Within r²SCAN, tetragonal TiHf2Ge2 (P4/mbm) is found to have an elastic tensor component C33 of 236.1 GPa, an elastic tensor component C44 of 118.9 GPa, a Poisson's ratio (Voigt–Reuss–Hill average) of 0.228, an aggregate compressional wave velocity V_P of 5.178 km s⁻¹, a speed of sound (shear waves, polycrystal) of 3.075 km s⁻¹ and a Debye temperature (elastic) of 387.5 K.